low-density a-InGaZnO4 (ρ = 4.75 g/cm³), Ga atom (with a share of the trapped electrons; neighbours O at 1.88, 1.89 and 2.04 Å; nearest metal Zn at 2.87 Å; 1.6 Å from the defect) at an O vacancy (charge 0; the missing O was bonded to 1 In, 2 Ga and 1 Zn; nearest metals Ga at 1.6 Å, In at 2.1 Å, Ga at 2.2 Å, Zn at 2.5 Å and Ga at 2.9 Å) | r2SCAN (remark: not checked against measurements; a learned potential made the glass; with the core hole its sign may differ) | Ga 1s BE shift (initial state only) vs. mean Ga BE of the defect-free film: -0.11 eV | ΔE_B(Ga 1s, initial state) with respect to the same site in the defect-free cell: -0.17 eV
In-Ga-O in the amorphous phase (In:Ga at. ratio 2:1), Ga atom (with a share of the trapped electrons; neighbours O at 1.84, 1.91 and 1.95 Å; nearest metal In at 2.92 Å; 2.02 Å from the defect) at an O vacancy (charge 0; the missing O was bonded to 1 In and 2 Ga; nearest metals Ga at 2.0 Å, In at 2.1 Å, Ga at 2.3 Å, In at 2.4 Å and In at 3.2 Å) | r2SCAN (remark: not checked against measurements; a learned potential made the glass; with the core hole its sign may differ) | Ga 1s BE shift (initial state only) vs. mean Ga BE of the defect-free film: 0.34 eV | ΔE_B(Ga 1s, initial state) with respect to the same site in the defect-free cell: 0.29 eV
amorphous Ga2O3, Ga atom (neighbours O at 1.92, 1.97, 1.97, 2.00, 2.01 and 2.12 Å; nearest metal Ga at 2.89 Å; 3.63 Å from the defect) at interstitial H (charge +1; as a hydroxyl; nearest metals Ga at 2.4 Å, Ga at 2.5 Å, Ga at 2.8 Å, Ga at 3.3 Å and Ga at 3.3 Å) | r2SCAN (remark: not checked against measurements; a learned potential made the glass; includes a lasting rearrangement of the glass; without the cell's charged background, about 0.2 eV higher per unit of positive charge; with the core hole its sign may differ) | Ga 1s BE shift (initial state only) vs. mean Ga BE of the defect-free film: -0.43 eV | ΔE_B(Ga 1s, initial state) with respect to the same site in the defect-free cell: -0.45 eV
amorphous In-Ga-Zn oxide (In:Ga:Zn = 1:3:2), Ga atom (bonded to 4 O; 3.85 Å from the defect) at an O vacancy (charge 0; the missing O was bonded to 1 In and 2 Ga; nearest metals Ga at 1.5 Å, Ga at 1.6 Å, In at 2.7 Å, Zn at 3.3 Å and In at 3.5 Å) | r2SCAN (remark: not checked against measurements; a learned potential made the glass; with the core hole its sign may differ) | Ga 1s BE shift (initial state only) vs. mean Ga BE of the defect-free film: 0.08 eV | ΔE_B(Ga 1s, initial state) with respect to the same site in the defect-free cell: -0.06 eV
amorphous Ga-Zn oxide (Ga:Zn = 1:2), Ga atom (bonded to 4 O; 3.19 Å from the defect) at an O vacancy holding one H (charge +1; as H on metal; the missing O was bonded to 2 Ga and 1 Zn; nearest metals Ga at 1.8 Å, Zn at 1.9 Å, Zn at 2.5 Å, Ga at 3.2 Å and Zn at 3.6 Å) | r2SCAN (remark: not checked against measurements; a learned potential made the glass; includes a lasting rearrangement of the glass; without the cell's charged background, about 0.2 eV higher per unit of positive charge; with the core hole its sign may differ) | Ga 1s BE shift (initial state only) vs. mean Ga BE of the defect-free film: 0.42 eV | ΔE_B(Ga 1s, initial state) with respect to the same site in the defect-free cell: 0.23 eV
amorphous InGaZnO_x (In/Ga/Zn molar ratio 1/2/1), Ga atom (bonded to 4 O; 3.66 Å from the defect) at interstitial H (charge -1; as a hydroxyl; nearest metals Zn at 2.5 Å, Zn at 2.5 Å, Zn at 2.5 Å, Ga at 3.2 Å and Ga at 3.2 Å) | r2SCAN (remark: not checked against measurements; a learned potential made the glass; metals trap two of the electrons, and in HSE06 such forms are almost never as stable as charge +1; includes a lasting rearrangement of the glass; without the cell's charged background, about 0.2 eV higher per unit of positive charge; with the core hole its sign may differ) | Ga 1s BE shift (initial state only) vs. mean Ga BE of the defect-free film: -0.13 eV | ΔE_B(Ga 1s, initial state) with respect to the same site in the defect-free cell: -0.07 eV
amorphous In-Ga-Zn oxide (In:Ga:Zn = 2:2:1), Ga atom (bonded to 4 O; 3.61 Å from the defect) at interstitial H (charge -1; as H on metal; nearest metals Zn at 1.6 Å, In at 1.9 Å, In at 3.0 Å, Zn at 3.3 Å and Zn at 3.3 Å) | r2SCAN (remark: not checked against measurements; a learned potential made the glass; usually not the lowest form at this charge; includes a lasting rearrangement of the glass; without the cell's charged background, about 0.2 eV higher per unit of positive charge; with the core hole its sign may differ) | Ga 1s BE shift (initial state only) vs. mean Ga BE of the defect-free film: 0.30 eV | ΔE_B(Ga 1s, initial state) with respect to the same site in the defect-free cell: 0.03 eV
amorphous In-Ga-Zn oxide (In:Ga:Zn = 3:2:1), Ga atom (bonded to 4 O; 3.84 Å from the defect) at an O vacancy (charge 0; the missing O was bonded to 2 In, 1 Ga and 1 Zn; nearest metals Zn at 1.7 Å, Ga at 1.7 Å, In at 2.6 Å, In at 3.0 Å and In at 3.7 Å) | r2SCAN (remark: not checked against measurements; a learned potential made the glass; with the core hole its sign may differ) | Ga 1s BE shift (initial state only) vs. mean Ga BE of the defect-free film: -0.07 eV | ΔE_B(Ga 1s, initial state) with respect to the same site in the defect-free cell: 0.03 eV
In-Ga-O in the amorphous phase (In:Ga at. ratio 1:5), Ga atom (bonded to 5 O; 3.10 Å from the defect) at interstitial H (charge -1; as H on metal; nearest metals Ga at 1.7 Å, In at 2.3 Å, Ga at 2.5 Å, In at 2.8 Å and In at 3.1 Å) | r2SCAN (remark: not checked against measurements; a learned potential made the glass; usually not the lowest form at this charge; without the cell's charged background, about 0.2 eV higher per unit of positive charge; with the core hole its sign may differ) | Ga 1s BE shift (initial state only) vs. mean Ga BE of the defect-free film: -0.11 eV | ΔE_B(Ga 1s, initial state) with respect to the same site in the defect-free cell: -0.25 eV
Ga-Zn-O in the amorphous phase (Ga:Zn at. ratio 1:1), Ga atom (bonded to 4 O; 3.13 Å from the defect) at interstitial H (charge -1; as H on metal; nearest metals Zn at 1.6 Å, Zn at 1.9 Å, Ga at 2.2 Å, Ga at 3.0 Å and Ga at 3.1 Å) | r2SCAN (remark: not checked against measurements; a learned potential made the glass; usually not the lowest form at this charge; without the cell's charged background, about 0.2 eV higher per unit of positive charge; with the core hole its sign may differ) | Ga 1s BE shift (initial state only) vs. mean Ga BE of the defect-free film: 0.20 eV | ΔE_B(Ga 1s, initial state) with respect to the same site in the defect-free cell: 0.02 eV
amorphous InGaZnO_x (In/Ga/Zn molar ratio 5/1/3), Ga atom (bonded to 4 O; 3.22 Å from the defect) at interstitial H (charge -1; as H on metal; nearest metals Zn at 1.7 Å, In at 1.8 Å, Zn at 2.6 Å, Zn at 3.1 Å and Ga at 3.2 Å) | r2SCAN (remark: not checked against measurements; a learned potential made the glass; usually not the lowest form at this charge; without the cell's charged background, about 0.2 eV higher per unit of positive charge; with the core hole its sign may differ) | Ga 1s BE shift (initial state only) vs. mean Ga BE of the defect-free film: -0.60 eV | ΔE_B(Ga 1s, initial state) with respect to the same site in the defect-free cell: -0.06 eV
amorphous In-Ga oxide (In:Ga = 1:2), Ga atom (bonded to 5 O; to 6 O without the defect; 3.03 Å from the defect) at interstitial H (charge -1; as a hydroxyl; nearest metals Ga at 2.4 Å, In at 2.5 Å, In at 2.8 Å, Ga at 2.9 Å and Ga at 3.0 Å) | r2SCAN (remark: not checked against measurements; a learned potential made the glass; it may ionize in a larger cell; metals trap two of the electrons, and in HSE06 such forms are almost never as stable as charge +1; without the cell's charged background, about 0.2 eV higher per unit of positive charge; with the core hole its sign may differ) | Ga 1s BE shift (initial state only) vs. mean Ga BE of the defect-free film: 0.03 eV | ΔE_B(Ga 1s, initial state) with respect to the same site in the defect-free cell: 0.16 eV
amorphous InGaZnO_x (In/Ga/Zn molar ratio 2/1/1), Ga atom (bonded to 5 O; to 4 O without the defect; 2.38 Å from the defect) at interstitial H (charge -1; as a hydroxyl; nearest metals Ga at 2.4 Å, In at 2.7 Å, In at 2.9 Å, Zn at 2.9 Å and In at 3.1 Å) | r2SCAN (remark: not checked against measurements; a learned potential made the glass; the structure isn't a minimum in HSE06; it may ionize in a larger cell; metals trap two of the electrons, and in HSE06 such forms are almost never as stable as charge +1; includes a lasting rearrangement of the glass; without the cell's charged background, about 0.2 eV higher per unit of positive charge; with the core hole its sign may differ) | Ga 1s BE shift (initial state only) vs. mean Ga BE of the defect-free film: -0.09 eV | ΔE_B(Ga 1s, initial state) with respect to the same site in the defect-free cell: 0.07 eV
In-Ga-O in the amorphous phase (In:Ga at. ratio 1:1), Ga atom (bonded to 5 O; 3.62 Å from the defect) at an O vacancy (charge +2; the missing O was bonded to 1 In and 2 Ga; nearest metals Ga at 1.9 Å, In at 2.5 Å, Ga at 2.7 Å, In at 3.4 Å and Ga at 3.5 Å) | r2SCAN (remark: not checked against measurements; a learned potential made the glass; includes a lasting rearrangement of the glass; without the cell's charged background, about 0.2 eV higher per unit of positive charge; with the core hole its sign may differ) | Ga 1s BE shift (initial state only) vs. mean Ga BE of the defect-free film: -0.29 eV | ΔE_B(Ga 1s, initial state) with respect to the same site in the defect-free cell: -0.11 eV
amorphous InGaZnO_x (In/Ga/Zn molar ratio 3/1/2), Ga atom (neighbours O at 1.83, 1.84, 1.88 and 1.96 Å; nearest metal Zn at 2.91 Å; 2.88 Å from the defect) at interstitial H (charge +1; as a hydroxyl; nearest metals In at 2.6 Å, In at 2.7 Å, Ga at 2.9 Å, In at 3.0 Å and Ga at 3.1 Å) | r2SCAN (remark: not checked against measurements; a learned potential made the glass; without the cell's charged background, about 0.2 eV higher per unit of positive charge; with the core hole its sign may differ) | Ga 1s BE shift (initial state only) vs. mean Ga BE of the defect-free film: 0.12 eV | ΔE_B(Ga 1s, initial state) with respect to the same site in the defect-free cell: 0.32 eV
amorphous In-Ga-Zn oxide (In:Ga:Zn = 5:1:6), Ga atom (neighbours O at 1.89, 1.92, 1.92, 1.98 and 1.99 Å; nearest metal Ga at 3.03 Å), defect-free, quenched sample 3 | r2SCAN (remark: not checked against measurements; a learned potential made the glass) | Ga 1s BE shift (initial state only) vs. mean Ga BE of the defect-free film: 0.05 eV
amorphous In-Ga-Zn oxide (In:Ga:Zn = 1:1:4), Ga atom (bonded to 5 O; 3.71 Å from the defect) at an O vacancy (charge 0; the missing O was bonded to 1 In and 3 Zn; nearest metals Zn at 1.5 Å, Zn at 1.7 Å, Zn at 1.8 Å, In at 2.3 Å and Zn at 3.3 Å) | r2SCAN (remark: not checked against measurements; a learned potential made the glass; with the core hole its sign may differ) | Ga 1s BE shift (initial state only) vs. mean Ga BE of the defect-free film: -0.23 eV | ΔE_B(Ga 1s, initial state) with respect to the same site in the defect-free cell: 0.10 eV
amorphous In-Ga-Zn oxide (In:Ga:Zn = 4:2:3), Ga atom (bonded to 4 O; to 5 O without the defect; 3.45 Å from the defect) at interstitial H (charge -1; as a hydroxyl; nearest metals Ga at 2.4 Å, Zn at 2.6 Å, Zn at 2.8 Å, In at 2.9 Å and Ga at 3.0 Å) | r2SCAN (remark: not checked against measurements; a learned potential made the glass; metals trap two of the electrons, and in HSE06 such forms are almost never as stable as charge +1; without the cell's charged background, about 0.2 eV higher per unit of positive charge; with the core hole its sign may differ) | Ga 1s BE shift (initial state only) vs. mean Ga BE of the defect-free film: 0.06 eV | ΔE_B(Ga 1s, initial state) with respect to the same site in the defect-free cell: 0.06 eV
amorphous Ga-Zn oxide (Ga:Zn = 5:1), Ga atom (bonded to 5 O; 3.81 Å from the defect) at interstitial H (charge -1; as a hydroxyl; nearest metals Ga at 2.4 Å, Ga at 2.4 Å, Zn at 2.9 Å, Ga at 2.9 Å and Ga at 3.3 Å) | r2SCAN (remark: not checked against measurements; a learned potential made the glass; metals trap two of the electrons, and in HSE06 such forms are almost never as stable as charge +1; without the cell's charged background, about 0.2 eV higher per unit of positive charge; with the core hole its sign may differ) | Ga 1s BE shift (initial state only) vs. mean Ga BE of the defect-free film: -0.22 eV | ΔE_B(Ga 1s, initial state) with respect to the same site in the defect-free cell: 0.16 eV
amorphous InGaZnO_x (In/Ga/Zn molar ratio 2/3/1), Ga atom (bonded to 4 O; 3.69 Å from the defect) at an O vacancy (charge +2; the missing O was bonded to 1 In and 2 Ga; nearest metals In at 2.2 Å, Ga at 2.2 Å, Ga at 2.3 Å, In at 3.4 Å and Zn at 3.4 Å) | r2SCAN (remark: not checked against measurements; a learned potential made the glass; without the cell's charged background, about 0.2 eV higher per unit of positive charge; with the core hole its sign may differ) | Ga 1s BE shift (initial state only) vs. mean Ga BE of the defect-free film: 0.19 eV | ΔE_B(Ga 1s, initial state) with respect to the same site in the defect-free cell: 0.21 eV
amorphous InGaZnO_x (In/Ga/Zn molar ratio 4/1/1), Ga atom (bonded to 5 O; 3.08 Å from the defect) at interstitial H (charge +1; as a hydroxyl; nearest metals Ga at 2.4 Å, In at 2.7 Å, In at 2.7 Å, Ga at 2.9 Å and Ga at 3.1 Å) | r2SCAN (remark: not checked against measurements; a learned potential made the glass; without the cell's charged background, about 0.2 eV higher per unit of positive charge; with the core hole its sign may differ) | Ga 1s BE shift (initial state only) vs. mean Ga BE of the defect-free film: 0.13 eV | ΔE_B(Ga 1s, initial state) with respect to the same site in the defect-free cell: 0.05 eV
amorphous InGaZnO_x (In/Ga/Zn molar ratio 1/3/6), Ga atom (neighbours O at 1.82, 1.83, 1.89 and 1.89 Å; nearest metal Zn at 2.89 Å), defect-free, quenched sample 1 | r2SCAN (remark: not checked against measurements; a learned potential made the glass) | Ga 1s BE shift (initial state only) vs. mean Ga BE of the defect-free film: -0.01 eV
amorphous InGaZnO_x (In/Ga/Zn molar ratio 3/1/1), Ga atom (bonded to 4 O; 3.49 Å from the defect) at interstitial H (charge -1; as a hydroxyl; nearest metals Ga at 2.5 Å, In at 2.7 Å, In at 3.0 Å, In at 3.0 Å and In at 3.3 Å) | r2SCAN (remark: not checked against measurements; a learned potential made the glass; it may ionize in a larger cell; metals trap two of the electrons, and in HSE06 such forms are almost never as stable as charge +1; includes a lasting rearrangement of the glass; without the cell's charged background, about 0.2 eV higher per unit of positive charge; with the core hole its sign may differ) | Ga 1s BE shift (initial state only) vs. mean Ga BE of the defect-free film: -0.19 eV | ΔE_B(Ga 1s, initial state) with respect to the same site in the defect-free cell: -0.15 eV